First-principles data

crystal, symmetry, system, functional, remark, interatomic distance of the most elongated Pt-Si neighbor pair at 12.5% strain in tension [Å], interatomic distance of the most elongated Pt-Si neighbor pair at 15% strain in tension [Å], interatomic distance of the most elongated Pt-Si neighbor pair at 16.2% strain in tension [Å], interatomic distance of the most elongated Pt-Si neighbor pair at 17.5% strain in tension [Å]
PtSi, Pnma, "MnP-type structure, axes b < a < c, in tension along [010], other stresses relaxed", r²SCAN, "in r2SCAN the structure is unstable, or nearly so, even before it's strained", 2.839, 2.902, 2.936, 2.996